DFT results

a-InGaZnO4 (cooling rate 270 K/ps), Zn atom (with a share of the trapped electrons; neighbours O at 1.93, 1.95 and 2.01 Å; nearest metal Zn at 2.62 Å; 4.1 Å from the defect) at interstitial H (charge -1; as a hydroxyl; nearest metals Zn at 2.5 Å, Ga at 2.6 Å, Zn at 2.6 Å, Ga at 2.8 Å and In at 2.8 Å); LAK on r2SCAN geometries (remark: such values missed their lab check; a learned potential made the glass; it may ionize in a larger cell; metals trap two of the electrons, and in HSE06 such forms are almost never as stable as charge +1); nuclear quadrupole coupling constant C_Q of ⁶⁷Zn: 20.4 MHz; η (EFG): 0.26
amorphous In-Zn oxide (In:Zn = 1:3), Zn atom (bonded to 4 O; 3.31 Å from the defect) at interstitial H (charge -1; as a hydroxyl; nearest metals Zn at 2.3 Å, Zn at 2.5 Å, Zn at 2.6 Å, In at 2.7 Å and Zn at 3.0 Å); HSE06 on r2SCAN geometries (remark: such values missed their lab check; a learned potential made the glass; it may ionize in a larger cell; metals trap two of the electrons, and in HSE06 such forms are almost never as stable as charge +1); nuclear quadrupole coupling constant C_Q of ⁶⁷Zn: 22.6 MHz
amorphous oxide of Ga and Zn in the atomic ratio 1:2, Zn atom (bonded to 4 O; 2.37 Å from the defect) at interstitial H (charge -1; as a hydroxyl; nearest metals Zn at 2.4 Å, Ga at 2.4 Å, Zn at 2.4 Å, Zn at 2.7 Å and Zn at 2.7 Å); HSE06 on r2SCAN geometries (remark: such values missed their lab check; a learned potential made the glass; metals trap two of the electrons, and in HSE06 such forms are almost never as stable as charge +1); nuclear quadrupole coupling constant C_Q of ⁶⁷Zn: 33.5 MHz
amorphous mixed oxide of indium, gallium and zinc in the atomic proportions 1:1:4, Zn atom (bonded to 4 O; 3.62 Å from the defect) at an O vacancy (charge 0; the missing O was bonded to 4 Zn; nearest metals Zn at 1.5 Å, Zn at 1.8 Å, Zn at 1.9 Å, Zn at 3.2 Å and Zn at 3.3 Å); r2SCAN (remark: such values missed their lab check; a learned potential made the glass; the sign means little, as η is near 1); nuclear quadrupole coupling constant C_Q of ⁶⁷Zn: -22.1 MHz; η (EFG): 0.91
amorphous In-Ga-Zn oxide (In:Ga:Zn = 1:3:6), Zn atom (bonded to 3 O and 1 H; to 4 O without the defect; 1.78 Å from the defect) at an O vacancy holding two H (charge +2; as one H on metal and a hydroxyl; the missing O was bonded to 1 Ga and 3 Zn; nearest metals Ga at 1.7 Å, Zn at 2.0 Å, Zn at 2.1 Å, Zn at 2.4 Å and Ga at 3.3 Å); r2SCAN (remark: such values missed their lab check; a learned potential made the glass; includes a lasting rearrangement of the glass; the sign means little, as η is near 1); nuclear quadrupole coupling constant C_Q of ⁶⁷Zn: 28.4 MHz; η (EFG): 0.95
amorphous mixed oxide of indium, gallium and zinc in the atomic proportions 3:1:1, Zn atom (bonded to 4 O; to 5 O without the defect; 2.21 Å from the defect) at an O vacancy (charge +2; the missing O was bonded to 1 In and 3 Zn; nearest metals Zn at 2.2 Å, Zn at 2.6 Å, In at 2.7 Å, Zn at 2.7 Å and Zn at 3.3 Å); HSE06 on r2SCAN geometries (remark: such values missed their lab check; a learned potential made the glass); nuclear quadrupole coupling constant C_Q of ⁶⁷Zn: 32.2 MHz
amorphous In-Zn oxide (In:Zn = 1:1), Zn atom (bonded to 4 O at 1.93 to 1.98 Å), defect-free, quenched sample 4; r2SCAN with semicore states (remark: such values missed their lab check; a learned potential made the glass); nuclear quadrupole coupling constant C_Q of ⁶⁷Zn: 17.3 MHz
amorphous mixed oxide of indium, gallium and zinc in the atomic proportions 3:1:2, Zn atom (bonded to 3 O; to 4 O without the defect; 2.23 Å from the defect) at interstitial H (charge -1; as a hydroxyl; nearest metals Zn at 2.2 Å, In at 2.4 Å, In at 2.6 Å, In at 2.7 Å and Ga at 3.0 Å); HSE06 on r2SCAN geometries (remark: such values missed their lab check; a learned potential made the glass; metals trap two of the electrons, and in HSE06 such forms are almost never as stable as charge +1); nuclear quadrupole coupling constant C_Q of ⁶⁷Zn: 21.7 MHz
amorphous oxide of In and Zn in the atomic ratio 1:2, Zn atom (bonded to 4 O at 1.90 to 2.06 Å), defect-free, quenched sample 1; r2SCAN with semicore states (remark: such values missed their lab check; a learned potential made the glass; the sign means little, as η is near 1); nuclear quadrupole coupling constant C_Q of ⁶⁷Zn: -20.6 MHz
amorphous mixed oxide of indium, gallium and zinc in the atomic proportions 2:1:2, Zn atom (bonded to 4 O; 3.02 Å from the defect) at an O vacancy holding two H (charge 0; as two H on metals; the missing O was bonded to 2 In and 2 Zn; nearest metals In at 2.2 Å, In at 2.2 Å, Zn at 2.6 Å, Zn at 3.1 Å and In at 3.7 Å); LAK on r2SCAN geometries (remark: such values missed their lab check; a learned potential made the glass); nuclear quadrupole coupling constant C_Q of ⁶⁷Zn: -22.6 MHz
amorphous mixed oxide of indium, gallium and zinc in the atomic proportions 5:1:6, Zn atom (bonded to 4 O at 1.94 to 2.02 Å) (the lower in coupling of 2 such), defect-free, quenched sample 2; r2SCAN (remark: such values missed their lab check; a learned potential made the glass); nuclear quadrupole coupling constant C_Q of ⁶⁷Zn: -19.4 MHz; η (EFG): 0.83
amorphous oxide of Ga and Zn in the atomic ratio 1:1, Zn atom (bonded to 4 O; 2.48 Å from the defect) at an O vacancy (charge 0; the missing O was bonded to 1 Ga and 3 Zn; nearest metals Zn at 1.5 Å, Ga at 1.7 Å, Zn at 1.8 Å, Zn at 2.5 Å and Ga at 3.3 Å); r2SCAN (remark: such values missed their lab check; a learned potential made the glass); nuclear quadrupole coupling constant C_Q of ⁶⁷Zn: 28.3 MHz; η (EFG): 0.64
amorphous mixed oxide of indium, gallium and zinc in the atomic proportions 10:1:1, Zn atom (bonded to 4 O; to 5 O without the defect; 2.13 Å from the defect) at an O vacancy (charge 0; the missing O was bonded to 2 In and 1 Zn; nearest metals In at 1.7 Å, In at 1.9 Å, Zn at 2.1 Å, In at 3.4 Å and In at 3.5 Å); r2SCAN (remark: such values missed their lab check; a learned potential made the glass; it may ionize in a larger cell); nuclear quadrupole coupling constant C_Q of ⁶⁷Zn: 19.1 MHz; η (EFG): 0.80
amorphous mixed oxide of indium, gallium and zinc in the atomic proportions 1:1:2, Zn atom (bonded to 5 O at 1.99 to 2.18 Å), defect-free, quenched sample 3; HSE06 on r2SCAN geometries (remark: such values missed their lab check; a learned potential made the glass); nuclear quadrupole coupling constant C_Q of ⁶⁷Zn: 22.9 MHz
amorphous mixed oxide of indium, gallium and zinc in the atomic proportions 1:2:1, Zn atom (bonded to 4 O; 3.10 Å from the defect) at an O vacancy holding one H (charge -1; as H on metal; the missing O was bonded to 1 In, 1 Ga and 1 Zn; nearest metals Ga at 1.7 Å, In at 2.1 Å, Zn at 2.5 Å, Ga at 2.9 Å and Ga at 3.1 Å); LAK on r2SCAN geometries (remark: such values missed their lab check; a learned potential made the glass; it may ionize in a larger cell; metals trap two of the electrons, and in HSE06 such forms are almost never as stable as charge +1; the sign means little, as η is near 1); nuclear quadrupole coupling constant C_Q of ⁶⁷Zn: -19.0 MHz